Relaxed structures from a DFT study of P substituting for Mo at the coincidence interface of tetragonal MoSi2(110) with O-terminated α-quartz SiO2(0001)

They can include metastable forms and reference structures, such as a clean host or a free molecule. Learned potentials proposed many of the starting structures, and made any amorphous part.

A periodic cell (Mo46O84PSi129), relaxed in r2SCAN with the first 48 atoms held:
260
Lattice="13.5521 0 0 6.7438 11.755 0 -0.2335 0.089 22.9267" pbc="T T T"
Si 16.516 5.208 0.252
Si 14.206 8.975 0.281
Si 16.353 10.419 0.336
Si 7.395 2.476 0.444
Si 11.933 5.32 0.374
Si 7.378 5.059 0.493
Si 9.69 6.48 0.521
Si 7.354 10.395 0.459
Si 11.919 10.469 0.474
Mo 9.691 11.632 0.635
Si 2.939 2.711 0.666
Mo 9.672 3.852 0.741
Mo 14.16 3.919 0.703
Mo 7.372 7.801 0.739
Mo 16.52 7.82 0.676
Mo 18.681 11.581 0.721
Si 5.207 1.284 0.845
Mo 5.17 3.839 0.82
Si 14.221 6.475 0.783
Mo 11.906 7.844 0.814
Mo 14.148 11.671 0.774
Si 9.551 1.259 0.918
Si 5.196 6.381 0.853
Si 9.777 9.135 0.862
Si 18.684 9.075 0.961
Si 13.561 1.619 1.105
Si 11.735 5.017 20.385
Si 16.52 6.663 20.63
Si 7.005 3.799 20.745
Si 12.997 10.16 20.708
Si 10.858 0.272 20.845
Si 2.146 1.629 20.866
O 11.549 3.495 20.899
Si 7.978 8.313 20.953
O 2.802 5.294 21.49
O 13.618 8.91 21.526
O 2.365 0.235 21.636
O 16.378 7.924 21.607
O 7.434 2.557 21.688
O 6.739 5.064 21.739
O 11.591 6.006 21.662
O 17.234 10.795 21.851
O 12.468 11.173 21.883
O 11.331 1.356 22
O 8.478 7.139 22.009
O 7.2 9.367 21.969
O 1.94 2.75 22.056
Si 11.523 3.014 22.494
Si 4.033 0.565 2.941
Mo 1.802 1.886 2.884
Si 8.579 3.207 2.912
Si 13.051 3.308 2.929
Si 6.306 4.483 2.928
Si 10.809 4.503 2.857
Si 15.312 4.531 2.896
Mo 8.559 5.827 2.942
Si 10.824 7.131 2.941
Si 15.356 7.148 2.918
Si 8.517 8.41 2.931
Si 13.063 8.454 2.913
Si 8.554 11.038 2.887
Si 13.074 11.023 2.903
Si 17.551 11.035 2.885
Si 8.537 0.554 3.007
Mo 6.292 1.894 3.01
Mo 10.837 1.873 2.991
Si 4.051 3.231 2.965
Mo 4.039 5.832 3.011
Mo 13.076 5.841 2.962
Si 6.314 7.115 2.975
Si 17.535 8.421 3.019
Mo 6.298 9.729 3.014
Mo 10.79 9.746 3.017
Mo 15.329 9.73 3.007
Si 13.072 0.474 3.066
Si 5.195 1.25 5.186
Si 0.674 1.262 5.209
Si 9.722 1.26 5.209
Si 2.897 2.55 5.189
Si 7.441 2.554 5.225
Si 11.944 2.558 5.224
Mo 14.207 3.848 5.196
Mo 5.169 3.863 5.23
Mo 9.699 3.859 5.218
Si 2.903 5.172 5.231
Si 7.448 5.165 5.194
Si 11.948 5.169 5.215
Si 5.15 6.462 5.207
Si 9.666 6.451 5.18
Si 14.184 6.469 5.185
Mo 7.423 7.769 5.232
Mo 11.939 7.769 5.219
Mo 16.449 7.771 5.247
Si 5.169 9.082 5.224
Si 9.686 9.081 5.197
Si 14.205 9.096 5.193
Si 7.422 10.371 5.222
Si 11.935 10.383 5.221
Si 16.434 10.381 5.207
Mo 9.654 11.713 5.204
Mo 14.186 11.699 5.234
Mo 18.707 11.691 5.244
Si 4.046 0.581 7.421
Si 10.82 7.109 7.446
Si 8.573 0.611 7.473
Si 13.059 0.592 7.481
Mo 1.776 1.902 7.456
Mo 6.314 1.901 7.462
Mo 10.824 1.916 7.488
Si 4.055 3.219 7.461
Si 8.59 3.214 7.515
Si 13.071 3.204 7.529
Si 6.294 4.502 7.491
Si 10.821 4.487 7.544
Si 15.326 4.505 7.523
Mo 4.028 5.832 7.48
Mo 8.555 5.801 7.492
Mo 13.085 5.805 7.481
Si 6.3 7.102 7.481
Si 15.333 7.151 7.485
Si 8.552 8.41 7.477
Si 13.069 8.43 7.475
Si 17.578 8.444 7.484
Mo 6.285 9.702 7.472
Mo 10.799 9.726 7.451
Mo 15.323 9.759 7.485
Si 8.54 11.035 7.462
Si 13.055 11.05 7.494
Si 17.583 11.058 7.505
Si 5.13 1.263 9.64
Si 2.937 2.458 9.643
Mo 5.145 3.846 9.621
Mo 9.617 11.677 9.638
Mo 18.747 11.677 9.645
Si 0.609 1.26 9.68
Si 7.368 2.564 9.74
Si 7.467 5.128 9.748
Si 9.722 6.447 9.696
Si 14.222 6.497 9.718
Mo 7.439 7.765 9.684
Mo 11.967 7.753 9.662
Mo 16.483 7.871 9.701
Si 9.74 9.042 9.731
P 5.299 9.148 9.737
Si 7.443 10.362 9.684
Mo 14.112 11.743 9.693
Si 9.824 1.269 9.768
Mo 14.307 3.82 9.791
Mo 9.732 3.865 9.805
Si 12.052 5.081 9.759
Si 2.958 5.266 9.773
Si 5.126 6.427 9.762
Si 14.186 9.134 9.756
Si 11.859 10.375 9.75
Si 16.351 10.482 9.755
Mo 11.99 2.481 10.772
Si 6.75 0.55 11.926
O 9.98 3.745 11.935
Si 15.62 3.948 11.866
Si 7.591 6.798 11.903
Si 16.662 8.747 11.937
Si 8.95 11.358 11.896
Si 12.313 7.589 11.989
O 3.521 3.247 12.323
O 5.407 1.308 12.503
O 12.499 1.954 12.572
O 7.586 11.77 12.699
O 8.682 5.93 12.756
O 6.239 6.749 12.849
O 13.61 6.985 12.768
O 18.074 8.857 12.78
O 15.632 9.644 12.837
O 9.627 10.211 12.811
O 15.293 4.914 13.133
Si 9.385 4.511 13.22
O 11.347 8.127 13.176
O 7.629 0.243 13.257
Si 4.504 2.393 13.32
Si 13.392 1.002 13.533
Si 5.492 7.924 13.687
Si 14.363 6.037 13.846
Si 10.468 9.313 13.839
Si 15.213 10.771 13.919
O 8.224 3.659 14.031
O 5.549 3.37 14.065
O 10.594 4.886 14.249
O 3.51 1.594 14.317
O 6.683 8.83 14.32
O 12.395 0.118 14.454
O 14.399 1.858 14.489
O 11.52 10.309 14.551
O 16.519 11.39 14.605
O 13.224 5.303 14.71
O 15.381 6.961 14.703
O 4.534 7.235 14.785
O 9.379 8.601 14.78
Si 6.898 3.539 14.968
O 14.196 10.075 14.959
Si 2.242 1.814 15.318
Si 11.746 5.114 15.355
Si 7.888 8.69 15.402
Si 17.862 11.724 15.434
Si 16.716 7.061 15.626
Si 12.731 10.234 15.627
O 6.693 4.889 15.831
O 6.989 2.264 15.977
O 2.405 3.241 16.031
O 10.866 1.352 16.229
O 11.406 6.459 16.197
O 7.664 7.332 16.206
O 11.858 3.821 16.318
O 7.849 9.981 16.349
O 2.284 0.599 16.38
O 3.336 5.693 16.448
O 12.485 8.919 16.502
O 18.126 10.5 16.463
O 12.673 11.606 16.46
O 16.542 8.352 16.586
Si 7.263 5.95 16.904
Si 6.561 1.185 17.113
Si 2.675 4.39 17.126
Si 11.302 2.578 17.184
Si 11.954 7.58 17.224
Si 8.484 11.124 17.28
Si 17.344 9.471 17.447
O 8.615 5.335 17.538
O 14.802 4.815 17.754
O 7.919 0.756 17.897
O 10 3.096 17.998
O 6.106 6.292 17.979
O 13.242 6.999 17.998
O 5.406 1.777 18.082
O 12.474 2.045 18.174
O 3.724 3.842 18.211
O 10.722 8.045 18.173
O 9.706 10.524 18.165
O 7.264 11.64 18.189
O 4.909 8.713 18.348
O 16.251 10.33 18.29
Si 9.355 4.434 18.648
Si 14.173 5.923 18.756
Si 5.56 7.388 19.045
Si 15.338 11.497 18.963
Si 13.247 0.943 19.072
Si 4.543 2.746 19.061
Si 10.35 9.34 19.076
O 10.568 5.303 19.294
O 15.39 6.7 19.463
O 8.228 4.047 19.729
O 13.217 5.134 19.779
O 11.719 9.817 19.779
O 14.137 10.839 19.802
O 9.573 0.614 19.936
O 3.45 1.93 19.939
O 4.437 6.673 19.935
O 6.866 7.815 19.913
O 18.899 11.822 19.908
O 0.766 1.689 20.021
O 5.61 3.507 19.994
O 9.247 8.918 20.189

A periodic cell (Mo46O84PSi129), relaxed in r2SCAN with the first 48 atoms held:
260
Lattice="13.5521 0 0 6.7438 11.755 0 -0.2335 0.089 22.9267" pbc="T T T"
Si 16.516 5.208 0.252
Si 14.206 8.975 0.281
Si 16.353 10.419 0.336
Si 7.395 2.476 0.444
Si 11.933 5.32 0.374
Si 7.378 5.059 0.493
Si 9.69 6.48 0.521
Si 7.354 10.395 0.459
Si 11.919 10.469 0.474
Mo 9.691 11.632 0.635
Si 2.939 2.711 0.666
Mo 9.672 3.852 0.741
Mo 14.16 3.919 0.703
Mo 7.372 7.801 0.739
Mo 16.52 7.82 0.676
Mo 18.681 11.581 0.721
Si 5.207 1.284 0.845
Mo 5.17 3.839 0.82
Si 14.221 6.475 0.783
Mo 11.906 7.844 0.814
Mo 14.148 11.671 0.774
Si 9.551 1.259 0.918
Si 5.196 6.381 0.853
Si 9.777 9.135 0.862
Si 18.684 9.075 0.961
Si 13.561 1.619 1.105
Si 11.735 5.017 20.385
Si 16.52 6.663 20.63
Si 7.005 3.799 20.745
Si 12.997 10.16 20.708
Si 10.858 0.272 20.845
Si 2.146 1.629 20.866
O 11.549 3.495 20.899
Si 7.978 8.313 20.953
O 2.802 5.294 21.49
O 13.618 8.91 21.526
O 2.365 0.235 21.636
O 16.378 7.924 21.607
O 7.434 2.557 21.688
O 6.739 5.064 21.739
O 11.591 6.006 21.662
O 17.234 10.795 21.851
O 12.468 11.173 21.883
O 11.331 1.356 22
O 8.478 7.139 22.009
O 7.2 9.367 21.969
O 1.94 2.75 22.056
Si 11.523 3.014 22.494
Si 4.024 0.567 2.938
Mo 1.796 1.889 2.886
Si 8.573 3.209 2.907
Si 13.049 3.31 2.929
Si 6.299 4.487 2.926
Si 10.805 4.507 2.855
Si 15.306 4.533 2.901
Mo 8.552 5.833 2.935
Si 10.818 7.133 2.937
Si 15.352 7.15 2.922
Si 8.511 8.415 2.932
Si 13.059 8.456 2.912
Si 8.547 11.04 2.889
Si 13.067 11.023 2.897
Si 17.548 11.037 2.888
Si 8.532 0.556 3.002
Mo 6.286 1.897 3.006
Mo 10.832 1.877 2.983
Si 4.043 3.233 2.963
Mo 4.033 5.833 3.012
Mo 13.072 5.843 2.962
Si 6.306 7.12 2.976
Si 17.534 8.424 3.02
Mo 6.293 9.73 3.015
Mo 10.783 9.749 3.015
Mo 15.325 9.732 3.004
Si 13.07 0.477 3.07
Si 0.663 1.263 5.22
Si 5.181 1.252 5.175
Si 9.711 1.265 5.2
Si 2.888 2.554 5.185
Si 7.429 2.56 5.212
Si 11.936 2.566 5.212
Mo 5.158 3.867 5.223
Mo 9.683 3.869 5.202
Mo 14.196 3.852 5.211
Si 7.435 5.173 5.186
Si 11.934 5.171 5.214
Si 16.443 5.176 5.238
Si 5.138 6.469 5.214
Si 9.658 6.457 5.172
Si 14.172 6.472 5.183
Mo 7.414 7.775 5.235
Mo 11.929 7.775 5.211
Mo 16.446 7.774 5.25
Si 5.159 9.093 5.241
Si 9.674 9.089 5.193
Si 14.198 9.096 5.188
Si 7.401 10.374 5.241
Si 11.925 10.388 5.213
Si 16.429 10.382 5.204
Mo 9.642 11.717 5.203
Mo 14.173 11.702 5.22
Mo 18.7 11.695 5.24
Si 4.041 0.586 7.412
Si 8.554 0.609 7.436
Mo 6.293 1.908 7.448
Mo 10.78 1.926 7.428
Si 10.806 7.121 7.432
Mo 10.791 9.737 7.443
Si 13.032 0.637 7.497
Mo 1.775 1.9 7.461
Si 4.04 3.227 7.466
Si 8.562 3.227 7.488
Si 6.274 4.517 7.47
Mo 4.01 5.832 7.486
Mo 8.545 5.806 7.474
Mo 13.059 5.824 7.481
Si 6.277 7.136 7.491
Si 15.314 7.143 7.455
Si 8.546 8.419 7.473
Si 13.059 8.44 7.466
Si 17.599 8.473 7.543
Mo 6.271 9.723 7.503
Mo 15.306 9.758 7.471
Si 8.519 11.028 7.467
Si 13.046 11.054 7.478
Si 17.573 11.058 7.506
Si 13.043 3.204 7.562
Si 10.797 4.484 7.556
Si 15.306 4.499 7.561
Si 0.742 1.109 9.631
Si 5.123 1.273 9.639
Si 9.703 1.275 9.622
Mo 5.149 3.866 9.62
Mo 9.633 11.651 9.638
Si 2.921 2.468 9.672
Si 7.327 2.555 9.69
Si 7.426 5.14 9.697
Si 5.136 6.512 9.714
Si 9.714 6.503 9.653
Si 14.194 6.457 9.711
Mo 7.458 7.729 9.713
Mo 11.96 7.782 9.655
Mo 16.436 7.866 9.695
Si 9.741 9.055 9.718
Si 14.191 9.153 9.748
Si 11.877 10.37 9.729
Mo 14.128 11.746 9.673
Mo 18.704 11.69 9.688
Mo 14.229 3.81 9.796
Si 12.022 5.163 9.76
Si 2.934 5.277 9.841
Si 7.397 10.306 9.762
Si 16.394 10.484 9.756
Mo 9.609 3.93 9.917
Mo 18.676 9.184 10.192
P 12.748 2.084 10.931
Si 2.273 4.069 11.789
Si 6.806 0.536 11.924
O 9.736 3.846 11.884
Si 7.596 6.795 11.929
Si 16.672 8.743 11.929
Si 9.098 11.232 11.914
Si 12.365 7.533 11.973
O 3.606 3.215 12.343
O 5.494 1.301 12.548
O 13.005 1.878 12.548
O 18.257 8.835 12.556
O 13.7 6.927 12.685
O 9.825 10.009 12.678
O 8.712 6.041 12.85
O 6.258 6.685 12.893
O 15.766 9.613 12.946
O 7.831 11.565 12.895
O 15.374 4.885 13.141
O 7.704 0.208 13.239
Si 4.572 2.382 13.347
Si 9.345 4.588 13.265
O 11.447 7.963 13.251
Si 13.627 0.845 13.632
Si 5.54 7.922 13.647
Si 14.41 5.998 13.81
Si 10.565 9.187 13.835
Si 15.277 10.773 13.963
O 5.58 3.396 14.097
O 8.236 3.718 14.096
O 10.639 4.863 14.208
O 6.721 8.815 14.31
O 12.437 0.083 14.418
O 3.612 1.567 14.368
O 11.582 10.23 14.534
O 16.563 11.43 14.643
O 0.952 1.705 14.679
O 13.247 5.276 14.652
O 15.352 6.954 14.722
O 4.455 7.36 14.686
O 9.415 8.568 14.772
Si 6.901 3.605 15.017
O 14.251 10.085 14.997
Si 11.782 5.138 15.324
Si 2.388 1.806 15.413
Si 7.933 8.736 15.398
Si 17.927 11.745 15.44
Si 16.699 7.11 15.608
Si 12.772 10.247 15.636
O 6.699 4.995 15.817
O 7.002 2.353 16.048
O 2.514 3.289 16.009
O 11.454 6.514 16.124
O 10.961 1.397 16.193
O 7.932 10.11 16.23
O 11.879 3.885 16.34
O 7.677 7.442 16.302
O 3.389 5.756 16.442
O 12.688 11.664 16.392
O 18.168 10.531 16.486
O 2.478 0.669 16.554
O 16.544 8.402 16.567
O 12.525 8.974 16.573
Si 7.28 6.015 16.925
Si 6.561 1.214 17.119
Si 2.737 4.438 17.116
Si 11.335 2.618 17.181
Si 11.987 7.593 17.21
Si 8.537 11.159 17.296
Si 17.354 9.501 17.448
O 8.625 5.361 17.534
O 14.847 4.825 17.735
O 7.912 0.761 17.9
O 10.005 3.108 17.971
O 6.108 6.306 17.994
O 13.265 6.979 17.966
O 5.393 1.768 18.093
O 12.488 2.075 18.185
O 3.769 3.886 18.214
O 10.745 8.013 18.17
O 9.691 10.467 18.19
O 7.268 11.655 18.154
O 16.258 10.356 18.285
O 4.901 8.722 18.351
Si 9.353 4.438 18.64
Si 14.186 5.911 18.744
Si 15.335 11.509 18.969
Si 13.25 0.946 19.063
Si 4.543 2.756 19.063
Si 5.554 7.402 19.053
Si 10.364 9.297 19.086
O 10.562 5.3 19.298
O 15.39 6.697 19.464
O 8.216 4.041 19.708
O 13.213 5.127 19.755
O 11.728 9.798 19.776
O 14.135 10.841 19.799
O 9.568 0.624 19.944
O 3.434 1.946 19.925
O 4.438 6.678 19.938
O 6.863 7.835 19.91
O 18.891 11.826 19.89
O 0.765 1.677 20.024
O 5.608 3.5 20.006
O 9.27 8.878 20.201

A periodic cell (Mo46O84PSi129), relaxed in r2SCAN with the first 48 atoms held:
260
Lattice="13.5521 0 0 6.7438 11.755 0 -0.2335 0.089 22.9267" pbc="T T T"
Si 16.516 5.208 0.252
Si 14.206 8.975 0.281
Si 16.353 10.419 0.336
Si 7.395 2.476 0.444
Si 11.933 5.32 0.374
Si 7.378 5.059 0.493
Si 9.69 6.48 0.521
Si 7.354 10.395 0.459
Si 11.919 10.469 0.474
Mo 9.691 11.632 0.635
Si 2.939 2.711 0.666
Mo 9.672 3.852 0.741
Mo 14.16 3.919 0.703
Mo 7.372 7.801 0.739
Mo 16.52 7.82 0.676
Mo 18.681 11.581 0.721
Si 5.207 1.284 0.845
Mo 5.17 3.839 0.82
Si 14.221 6.475 0.783
Mo 11.906 7.844 0.814
Mo 14.148 11.671 0.774
Si 9.551 1.259 0.918
Si 5.196 6.381 0.853
Si 9.777 9.135 0.862
Si 18.684 9.075 0.961
Si 13.561 1.619 1.105
Si 11.735 5.017 20.385
Si 16.52 6.663 20.63
Si 7.005 3.799 20.745
Si 12.997 10.16 20.708
Si 10.858 0.272 20.845
Si 2.146 1.629 20.866
O 11.549 3.495 20.899
Si 7.978 8.313 20.953
O 2.802 5.294 21.49
O 13.618 8.91 21.526
O 2.365 0.235 21.636
O 16.378 7.924 21.607
O 7.434 2.557 21.688
O 6.739 5.064 21.739
O 11.591 6.006 21.662
O 17.234 10.795 21.851
O 12.468 11.173 21.883
O 11.331 1.356 22
O 8.478 7.139 22.009
O 7.2 9.367 21.969
O 1.94 2.75 22.056
Si 11.523 3.014 22.494
Si 4.029 0.563 2.94
Mo 1.797 1.883 2.892
Si 8.578 3.204 2.91
Si 13.048 3.307 2.927
Si 6.303 4.481 2.926
Si 10.806 4.499 2.855
Si 15.308 4.531 2.892
Mo 8.557 5.825 2.949
Si 10.821 7.131 2.936
Si 15.354 7.148 2.92
Si 8.513 8.409 2.93
Si 13.061 8.455 2.91
Si 8.55 11.037 2.883
Si 13.071 11.022 2.897
Si 17.546 11.033 2.879
Si 8.534 0.553 3.009
Mo 6.289 1.893 3.013
Mo 10.834 1.867 3.003
Si 4.048 3.23 2.962
Mo 4.035 5.83 3.014
Mo 13.074 5.84 2.965
Si 6.312 7.114 2.976
Si 17.533 8.419 3.016
Mo 6.294 9.731 3.015
Mo 10.786 9.747 3.019
Mo 15.329 9.73 3.018
Si 13.057 0.47 3.066
Si 5.187 1.248 5.187
Si 0.679 1.271 5.187
Si 9.722 1.251 5.211
Si 2.897 2.553 5.185
Si 7.432 2.553 5.223
Si 11.938 2.552 5.23
Mo 9.703 3.841 5.233
Mo 14.199 3.846 5.207
Mo 5.164 3.857 5.226
Si 7.445 5.159 5.193
Si 11.943 5.172 5.207
Si 16.453 5.172 5.232
Si 9.663 6.446 5.177
Si 5.148 6.456 5.211
Si 14.177 6.471 5.177
Mo 7.416 7.769 5.237
Mo 11.932 7.773 5.216
Si 5.154 9.075 5.22
Si 9.684 9.081 5.194
Si 14.196 9.096 5.192
Si 7.421 10.364 5.214
Si 11.927 10.386 5.218
Si 16.432 10.371 5.221
Mo 9.648 11.717 5.21
Mo 14.182 11.706 5.243
Mo 16.448 7.771 5.257
Mo 18.697 11.684 5.28
Si 4.027 0.586 7.428
Si 13.13 0.586 7.399
Si 10.813 7.112 7.439
Si 8.562 0.602 7.456
Mo 1.755 1.903 7.467
Mo 6.298 1.901 7.469
Si 4.047 3.226 7.457
Si 8.572 3.216 7.505
Si 13.067 3.239 7.52
Si 6.281 4.509 7.488
Si 10.819 4.5 7.527
Si 15.325 4.523 7.534
Mo 4.021 5.816 7.482
Mo 8.557 5.786 7.471
Mo 13.071 5.817 7.474
Si 6.312 7.09 7.495
Si 15.309 7.143 7.469
Si 8.565 8.394 7.476
Si 13.055 8.438 7.462
Si 17.58 8.396 7.536
Mo 6.312 9.693 7.454
Mo 10.795 9.733 7.461
Mo 15.289 9.771 7.481
Si 8.531 11.013 7.473
Si 17.552 11.024 7.545
Si 13.034 11.056 7.492
Mo 10.846 1.891 7.589
P 12.017 0.543 9.575
Si 2.919 2.528 9.639
Mo 5.127 3.865 9.622
Si 5.085 1.292 9.65
Si 0.712 1.363 9.733
Si 9.496 1.42 9.713
Si 7.428 5.122 9.726
Si 12.02 5.155 9.744
Si 9.703 6.446 9.678
Si 14.222 6.504 9.715
Si 5.127 6.682 9.714
Mo 7.497 7.671 9.699
Mo 11.957 7.773 9.661
Mo 16.408 7.855 9.677
Si 9.749 9.008 9.732
Si 14.141 9.122 9.732
Mo 18.63 9.898 9.67
Mo 9.539 11.694 9.655
Mo 14.084 11.783 9.703
Si 7.299 2.627 9.764
Mo 9.723 3.884 9.765
Mo 14.239 3.851 9.777
Si 2.977 5.334 9.841
Si 7.537 10.169 9.811
Si 11.818 10.407 9.757
Si 16.187 10.428 9.838
Mo 12.002 2.618 10.771
Si 2.218 4.106 11.784
Si 6.73 0.552 11.941
O 10.052 3.737 11.926
Si 7.607 6.761 11.926
Si 16.735 8.761 11.894
Si 8.905 11.395 11.925
Si 12.304 7.603 11.986
O 3.573 3.274 12.321
O 5.396 1.283 12.545
O 12.498 2.013 12.572
O 18.21 8.904 12.634
O 0.808 0.061 12.723
O 8.708 5.886 12.749
O 13.59 6.999 12.775
O 15.745 9.657 12.844
O 9.603 10.258 12.835
O 6.286 6.744 12.908
O 15.323 4.96 13.102
O 7.655 0.227 13.233
Si 9.423 4.477 13.214
O 11.335 8.168 13.155
Si 4.506 2.403 13.334
Si 13.363 1.059 13.549
Si 5.52 7.966 13.656
Si 14.363 6.041 13.834
Si 10.453 9.338 13.838
Si 15.233 10.761 13.912
O 8.247 3.625 14.008
O 5.567 3.361 14.085
O 3.483 1.616 14.313
O 10.605 4.862 14.265
O 6.681 8.87 14.334
O 12.354 0.158 14.444
O 14.367 1.88 14.536
O 11.5 10.325 14.568
O 13.235 5.273 14.684
O 15.34 6.973 14.729
O 4.465 7.331 14.694
O 16.488 11.403 14.663
O 9.371 8.592 14.762
O 14.179 10.038 14.895
Si 6.928 3.545 14.965
Si 2.23 1.852 15.328
Si 11.768 5.111 15.356
Si 7.893 8.719 15.406
Si 17.85 11.748 15.454
Si 16.7 7.099 15.606
Si 12.739 10.238 15.61
O 6.741 4.918 15.798
O 7.019 2.292 15.998
O 2.418 3.291 16.009
O 10.858 1.375 16.248
O 11.436 6.474 16.175
O 7.654 7.375 16.23
O 11.878 3.838 16.345
O 7.885 10.027 16.326
O 2.294 0.657 16.416
O 3.375 5.731 16.424
O 12.723 11.619 16.428
O 12.501 8.936 16.506
O 18.141 10.523 16.477
O 16.543 8.38 16.58
Si 7.274 5.971 16.9
Si 6.575 1.199 17.112
Si 2.7 4.432 17.109
Si 11.306 2.596 17.202
Si 11.96 7.595 17.216
Si 8.499 11.158 17.286
O 8.624 5.362 17.543
Si 17.352 9.487 17.451
O 14.826 4.859 17.735
O 7.922 0.77 17.913
O 10.001 3.116 18.007
O 6.105 6.289 17.972
O 13.235 7.016 18.011
O 5.398 1.775 18.067
O 12.473 2.052 18.189
O 3.739 3.862 18.195
O 10.715 8.061 18.15
O 9.713 10.545 18.173
O 7.264 11.644 18.191
O 4.913 8.713 18.344
O 16.258 10.342 18.297
Si 9.353 4.453 18.653
Si 14.172 5.936 18.755
Si 4.542 2.752 19.048
Si 5.56 7.385 19.04
Si 15.339 11.504 18.971
Si 13.245 0.943 19.078
Si 10.349 9.346 19.071
O 10.565 5.318 19.302
O 15.381 6.711 19.474
O 8.224 4.058 19.728
O 13.214 5.127 19.763
O 11.72 9.811 19.779
O 14.137 10.839 19.802
O 9.571 0.622 19.945
O 3.439 1.943 19.925
O 4.433 6.671 19.926
O 6.864 7.81 19.915
O 18.896 11.816 19.906
O 0.76 1.687 20.031
O 5.614 3.5 19.987
O 9.244 8.916 20.18
